DFT results

Se4TiV (P2/m) | r2SCAN+rVV10 | geometric thickness of one layer (without vdW radii): 3.11 angstrom | bulk layer spacing d: 6.09 angstrom | minimum interatomic separation between neighbouring layers: 3.62 angstrom
C3H3F3NNaO3S (Pnma) | r2SCAN+rVV10 | geometric thickness of one layer (without vdW radii): 8.64 angstrom | single-layer strain on separation from the parent crystal: 0.0 % | bulk layer spacing d: 9.93 angstrom | minimum interatomic separation between neighbouring layers: 2.38 angstrom
BaGeRu (P4/nmm) | r2SCAN+rVV10 | geometric thickness of one layer (without vdW radii): 4.96 angstrom | single-layer strain on separation from the parent crystal: -0.9 % | bulk layer spacing d: 7.76 angstrom | minimum interatomic separation between neighbouring layers: 4.22 angstrom
ClNiSe2 (C2/m) | r2SCAN+rVV10 | geometric thickness of one layer (without vdW radii): 4.72 angstrom | bulk layer spacing d: 6.06 angstrom | minimum interatomic separation between neighbouring layers: 3.29 angstrom